Crystal & Symmetry & System & Theory & Remark & E_surf [J m-2] \\
\hline
TiMoN2 & P-3m1 & (10-10)-oriented surface, film thickness 9.8 Å & DFT (PBE) & doubtful: it includes the strain energy of another functional's geometry & 1.88 \\
rutile tungsten dioxide & - & (110)-oriented surface, film thickness 7.0 Å & DFT (PBEsol) & - & 1.62 \\